Computed values

Formula  Space group  System  Method  Remark  Density of states within about 0.4 eV of the Fermi level [states/eV per atom]
RhAl  R-3m  -  WC  doubtful  0.282
hcp Zn  P63/mmc  -  LAK  -  0.164
SrAs  P-62m  at the lattice parameters of SrP  LDA  doubtful  0.091
AlB2-type LuB2  P6/mmm  -  PBE  -  0.273